| Crystal | Space group | Case | Functional | Remark | Result |
|---|---|---|---|---|---|
| IrF6* → IrF5* + F* on Si-terminated IrSi(011) (b < a < c) with 7.6 Cl nm⁻² preadsorbed | - | 1.57 nm² surface supercell | harmonic transition-state theory on rev-vdW-DF2 | this method missed its lab check on clean surfaces' barriers; the barrier may be too high, as the path starts above the reactants' lowest state; the layer rearranges into a higher form than its reference, and a lower one may exist; the saddle is mainly another motion than the bond's breaking; may be too fast, as any rise to the separated fragments isn't counted | log10 of the forward rate coefficient in s⁻¹ at 200 °C 9.4; log10 of the forward rate coefficient in s⁻¹ at 300 °C 9.9; log10 of the forward rate coefficient in s⁻¹ at 400 °C 10.3 |
| amorphous Ga-Zn oxide (Ga:Zn = 5:1) | - | Ga atom (bonded to 5 O; 2.77 Å from the defect) at an O vacancy (charge 0; the missing O was bonded to 3 Ga; nearest metals Ga at 1.5 Å, Ga at 1.6 Å, Ga at 2.8 Å, Ga at 3.1 Å and Ga at 3.7 Å) | HSE06 on r²SCAN geometries | such values missed their lab check; a learned potential made the glass | ⁷¹Ga quadrupolar coupling constant C_Q -33.4 MHz |
| amorphous In-Zn oxide (In:Zn = 5:1) | - | O atom (bonded to 3 In; 2.86 Å from the defect) at interstitial H (charge -1; as H on metal; nearest metals In at 1.9 Å, In at 2.0 Å, In at 2.9 Å, In at 3.1 Å and In at 3.3 Å) | r2SCAN | such values missed their lab check; a learned potential made the glass; usually not the lowest form at this charge; includes a lasting rearrangement of the glass | ¹⁷O QCC (C_Q) 4.47 MHz; η_Q 0.65 |
| SiCl4 on Si-terminated tetragonal MoSi2(112) with 2.4 (CH3)3CN nm⁻² preadsorbed | - | 1.65 nm² surface supercell | RPBE//rev-vdW-DF2 | the same calculation in rev-vdW-DF2 missed its lab check on clean surfaces | ΔE_ads (negative for stable adsorption) 0.32 eV |
| O vacancy near the interface of Hf0.5Zr0.5O2 on SiO2 on Si(001) | - | 4.6 Å into the amorphous Hf0.5Zr0.5O2 from interface 2, the first interface of SiO2 with Hf0.5Zr0.5O2, at a site bonded to 2 Hf + 1 Zr | TASK | one site in one model; a metastable level in HSE06; a nearby site is lower; a lower state of another sort isn't counted; not converged with the cell's size; the same calculation in HSE06 missed its lab check | thermodynamic charge-state transition energy (+1/0) from the top of the silicon valence band 0.89 eV |
| hexagonal GeO2 | - | point defect Y_{Ge}, charge 0, spin 1/2, about C1 symmetry, nucleus: O with 1 Ge at 1.81 Å and 1 Y at 2.48 Å, with the most spin | HSE06 | a lower, rearranged state exists | principal component of A(¹⁷O) with the smallest absolute value 87.9 MHz; intermediate-magnitude principal value of the ¹⁷O hyperfine tensor 91.3 MHz; principal component of A(¹⁷O) with the largest absolute value -314 MHz; core-polarisation term of the isotropic ¹⁷O HFCC 115 MHz |
| reaction NiCp(NO)* → Ni(Cp)* + NO* on Si-terminated NiSi2(111) precovered with 5.2 CH3 per nm² | - | 1.15 nm² surface supercell | rev-vdW-DF2 | this method missed its lab check on clean surfaces' barriers | activation energy from the adsorbed reactant 0.56 eV; apparent activation barrier, referenced to the gas-phase reactant -0.45 eV |
| ZrSiO4 | I41/amd | In on Si's site | r2SCAN | this charge state isn't settled | Bader charge of the In atom in charge state +3 1.93 e; Bader charge of the In atom in charge state +2 1.94 e; Bader charge of the In atom in charge state -1 1.93 e; Bader charge of the In atom in charge state -3 1.04 e |
| •N≡Ga2Al dangling bond with an added F, near the interface of Si3N4 on polar-face Al0.25Ga0.75N | - | interface 2 (Si3N4 on N-polar Al0.25Ga0.75N(000-1)), 1.0 Å into the Al0.25Ga0.75N | HISS | one site in one model; a lower structure may be missing; the passivant doesn't stay bonded at the defect; the defect moves or rebonds away from this site; a nearby site is lower; a lower state of another sort isn't counted; its depth differs with its charge; the same calculation in HSE06 missed its lab check | trap energy E_T − E_V for the 0/-1 transition, with respect to the Al0.25Ga0.75N valence band 1.83 eV |
| 4H-SiC (space group P6₃mc) in which Se replaces 2.78% of the Si atoms (1.3×10²¹ cm⁻³) | - | uncharged dopants in a regular array, each on a quasi-cubic site next to 4 carbon atoms, r2SCAN lattice as before doping, 3m symmetry at the dopant, SOC ignored | TASK on r²SCAN geometries | not checked against measurements; another form is close in energy, and other methods may prefer it | Se p level centre in the conduction band, measured from the valence-band maximum 3.53 eV; bottom of the Se p level in the conduction band (above the valence band edge) 3.10 eV; top of the Se p level in the conduction band above the valence band edge 3.95 eV; occupation of the Se p level in the conduction band 0.0 %; share on Se of the Se p level in the conduction band 29 % |
| a-In–Ga–Zn–O with cation ratio In:Ga:Zn = 2:1:3 | - | O atom (bonded to 3 In and 1 Ga; 2.88 Å from the defect) at an O vacancy holding two H (charge 0; as two H on metals; the missing O was bonded to 3 In and 1 Zn; nearest metals In at 2.0 Å, In at 2.1 Å, Zn at 2.5 Å, In at 2.6 Å and Zn at 3.2 Å) | r2SCAN | not checked against measurements; a learned potential made the glass; with the core hole its sign may differ | initial-state chemical shift of the O 1s binding energy from its mean in the defect-free film -0.14 eV; defect-induced initial-state shift in the O 1s binding energy of the same atom -0.01 eV |
| bare Cu(111) | - | surface Cu atom (bonded to 9 Cu, and to Si of the adsorbate; 0.1 Å above the adsorbate-free surface's top heavy atom; one of 3 alike) beside the adsorbed product of the step SiHMe3 → SiMe3* + H*, coverage 1.14 per nm² | PBEsol ΔSCF on r²SCAN+rVV10 geometries | its lab check passed, but had no case like this; the product may have lower forms | Cu 2p3/2 core-level binding energy relative to E_F (calibrated against one experimental peak) 932.73 eV; copper 2p3/2 core-electron binding energy shift (ΔCEBE) from the same level in the substrate -0.08 eV |
| m-HfO2 (111) slab in vacuum (P21/c, 6 cation layers) | - | bare, doped with 2 N for O and 1 O vacancy per 49 Å² cell, dopants in the outermost cation layer | PBEsol on r²SCAN+rVV10 geometries | not checked against measurements | E_sol (NH3 in, H2O out) 2.450 eV per N; vacuum-level step change ΔΔE_vac (doped minus undoped, dopant side minus opposite side) -0.66 eV |
| (110) CoF2 | - | reaction Co(acac)* + F* + Sn(acac)2(g) → Co(acac)2* + SnF(acac)(g) at a top Co atom (originally bonded to 5 F), surface unit cell of 1.25 nm² | HSE06-D3(BJ)//r²SCAN+rVV10 | not checked against measurements; crowded by its periodic images | energy of reaction for ligand uptake 0.35 eV |
| gaseous CrO2(OH)(OiPr) | - | name: hydroxo(isopropoxo)dioxochromium | binary-encounter-Bethe (BEB) theory on G0W0 levels//ωB97X-D3(BJ) | not checked against measurements | Maxwellian EII rate coefficient at kT_e = 2 eV 2e-16 m³/s; Maxwellian EII rate coefficient at kT_e = 3 eV 2.2e-15 m³/s; Maxwellian EII rate coefficient at kT_e = 5 eV 1.7e-14 m³/s; Maxwellian EII rate coefficient at kT_e = 10 eV 1.1e-13 m³/s |
| 4H-SiC | P63mc | Mg on Si's site next to P on C's site, on the quasi-cubic site of C and the quasi-cubic site of Si, net spin 1 μB at charge 0 and 0 μB at charge -1 | DD-r²SCAN | from an extrapolated curve; such barriers missed their lab check, and real ones can be far lower | E_b,p (classical, CC diagram, q = -1 before capture) 0.36 eV |
| beta-Ga2O3 | - | point defect Co_{Ga}, Ga site type: 6 × O at mean 2.00 Å, spin polarization 1 μB at q = +1 and 0 μB at q = 0 | HSE06 | the spin is unsure; such energies were too low in their lab check | vertical emission energy for radiative electron capture at charge state +1 2.55 eV; vertical optical ionization energy, electron to the conduction band, initial charge state 0 3.94 eV |
| h-BN | P63/mmc | C on N's site, net spin 0 μB at charge +1 and 1 μB at charge 0 | r2SCAN | one charge would lose its carrier to a band; such barriers missed their lab check, and real ones can be far lower | E_b,p (classical, CC diagram, q = 0 before capture) 0.17 eV; E_b (Marcus), hole capture, q = 0 0.17 eV |
| CoSi | #198 | unsupported 0.76-nm-thick nanosheet with (111) faces, made, non-symmetric slab of 12 atomic layers, top terminated by Co at 0.71 Å above the next Si plane, ordered F adsorbate layer at 3 atoms/nm² on that face, 300 K, conduction along [10-1], via projection on spheres around the atoms | r2SCAN | magnetic here, unlike the bulk, perhaps spuriously; functionals differ widely on its moments | relative contribution of atomic layer 6 from the top (silicon) to the ballistic conductance 2.8 %; relative contribution of atomic layer 7 from the top (cobalt) to the ballistic conductance 22.4 %; relative contribution of atomic layer 8 from the top (silicon) to the ballistic conductance 0.8 %; relative contribution of atomic layer 9 from the top (cobalt) to the ballistic conductance 6.2 %; relative contribution of atomic layer 10 from the top (silicon) to the ballistic conductance 3.5 %; relative contribution of atomic layer 11 from the top (cobalt) to the ballistic conductance 19.8 % |
| gas-phase reaction Rh(hfac)(CO)2 + HCl → RhCl(CO)2 + Hhfac | - | Hhfac: hexafluoroacetylacetone (enol), hfac: hexafluoroacetylacetonate | PBE0-D3(BJ)//ωB97X-D3(BJ) | the same calculation in ωB97M-V missed its lab check on activation energies; the saddle lies below the separated products | Δ‡H at 298 K (singlet PES, referenced to separated reactants) 52.1 kJ/mol |
| bare NiSi(010), in the setting Pnma, whose b is the shortest axis | - | C atom (bonded to 3 H and Al; one of 2 alike) of intact adsorbed AlHMe2, coverage 0.89 per nm² | r²SCAN ΔSCF on r²SCAN+rVV10 geometries | not checked against measurements; the thin slab distorts; the surface is metastable, as it has a lower form; partly dissociated, with a bond stretched by over 18%; at best metastable, as a reacted form is lower | core-level C 1s binding-energy shift (relative to C bonded to 3 H and Al in gaseous AlHMe2, after adding the adsorbate-free surface's work function) -1.74 eV; initial-state part of the C 1s shift (relative to C bonded to 3 H and Al in gaseous AlHMe2, after adding the adsorbate-free surface's work function) 0.30 eV; final-state (screening) part of the C 1s shift (relative to C bonded to 3 H and Al in gaseous AlHMe2, after adding the adsorbate-free surface's work function) -2.04 eV |
| polar o-phase (Pca21) Hf0.5Zr0.5O2 (111) layer between two grounded Ir (111) contacts | - | 6 cation planes thick, ordered alloy, fcc Ir strained to fit the film, abrupt single-domain model, polarization counted from cubic fluorite, with 1/2 O added and 1/2 H added for each outermost cation at its top interface, polarized away from the top interface | r²SCAN+rVV10 | not checked against measurements | zero-field P_z of the mid-film structure (cubic fluorite reference) 28.7 μC cm⁻²; electric displacement field at the center of the film 27.8 μC cm⁻²; strain normal to the interface at the film's mid-thickness, taking bulk with the same in-plane lattice as zero 0.1 %; average out-of-plane polar cation–anion displacement in the bulk 0.17 angstrom |
| a-In–Ga–Zn–O with cation ratio In:Ga:Zn = 1:4:1 | - | O atom (neighbours Ga at 1.91 Å (which has 4 O), In at 2.15 Å (6 O), In at 2.18 Å (6 O), In at 2.41 Å (6 O)), defect-free, melt-quenched sample 4, broadened by 1 eV, energy scale aligned to the experimental peak of ZnO | r²SCAN with half a core hole | such values missed their lab check; a learned potential made the glass | O K-edge onset energy (σ = 0.25 Mb) 532.22 eV; O K-edge XAS intensity-weighted average energy (IWAE, 528–548 eV) 538.58 eV; photon energy of the 1st of 2 absorption maxima at the oxygen K edge 533.9 eV; energy of the 2nd of 2 peaks in the O K-edge XANES 538.7 eV |
| AlAs | F-43m | in uniaxial strain normal to (100), lateral lattice held | r2SCAN | - | true stress σ at a tensile strain of 18% 17.3 GPa; true stress σ at a tensile strain of 21% 19.3 GPa; true stress σ at a tensile strain of 24% 21.1 GPa; true stress σ at a tensile strain of 27% 22.5 GPa; true stress σ at a tensile strain of 30% 23.7 GPa; true stress σ at a tensile strain of 33% 24.4 GPa |
| Mo | #229 | randomly distributed substitutional Mn on Mo sites, 3.0 per 100 host sites, ferromagnetic initial configuration | PBEsol | - | approximate percentage of the projected density of states at E_F on Mo atoms 92 %; approximate percentage of the projected density of states at E_F on Mn atoms 8 % |
| zircon-type HfSiO4 | - | point defect Mn_{Hf}, charge 0, spin 3/2, about C2v symmetry, nucleus: Hf with 8 O at 2.09 to 2.27 Å, 3.47 Å from the atom with the most spin, mean of 2 alike | DD-PBE0 on HSE06 geometries | - | net unpaired spin inside the atomic Voronoi polyhedron 0.001 electrons |
| SrTiO3 (amorphous) | - | reaction Ti-O + HCl → Ti-Cl + H-O of one molecule with one Ti-O bond, attack on Ti in one TiO5 unit, breaking a representative 2.12 Å bond to O with 2 Ti and 2 Sr neighbors at 97°, 100° and 134° to that bond | r²SCAN on r²SCAN+rVV10 geometries | the same calculation in r2SCAN+rVV10 missed its lab check on reaction energies; a learned potential made the glass; other bonds change too; the search is unsure in glasses with a metal; the molecule falls apart with no barrier | reaction energy relative to the gas-phase molecule and the pristine glass (negative = exothermic) 0.10 eV |
| rutile SnO2 | #136 | point defect Ca_{Sn}, total magnetization (μB): 2 for q = 0, 1 for q = -1 | r2SCAN | the spin is unsure; a lower electronic state was found; such values missed their lab check | emission FWHM at 0 K for electron capture in charge state 0 0.37 eV |
| second intermediate in the aqueous cleavage of the Si-C bond of SiF3-CH2Si(OH)3 (a cluster model of SiC or SiCO) by HF2⁻ | - | 3 further explicit waters, etchant at 1 mol/L, associative path; at this point: adduct | ωB97M-V/SMD//B3LYP-D4 | - | Wiberg bond order between the central Si and the leaving C 0.65; IAO charge on the central Si atom 1.91 e; intrinsic atomic orbital (IAO) charge of the departing carbon -1.19 e |
| aqueous-phase reaction of GeH3-OH with HF and H3O⁺ that breaks the Ge–O bond | - | explicit solvation by 3 extra waters, 1 molar etchant in preassociated form, associative channel | B3LYP-D4/C-PCM | this method missed its lab check | ΔG(lower → upper point) at T = 25 °C using the barrier-determining pair from ωB97M-V 14.1 kJ/mol |
| wurtzite AlN | - | Ca_{Al}-Mg_{Al} pair, charge -1, spin 1/2, about Cs symmetry, nucleus: Mg with 4 N at 2.00 to 2.08 Å, part of the defect, 2.08 Å from the atom with the most spin | DD-PBE0 on HSE06 geometries | - | ²⁵Mg quadrupolar coupling constant C_Q 11.4 MHz; net unpaired spin inside the atomic Voronoi polyhedron 0.000 electrons |
| the aqueous equilibrium [Hf(C6H4O2)(H2O)6]²⁺ ⇌ [Hf(C6H4O2)(OH)(H2O)4]⁺ + H2O + H⁺ | - | ligand, in any protonation state: catecholate | r²SCAN-D4/SMD//B3LYP-D4 with 12 explicit outer waters | the same calculation in ωB97M-V/SMD missed its lab check; the method's mean absolute error on like measurements is 2.6 log units | ionisation constant pKa at 25 °C 0.5 |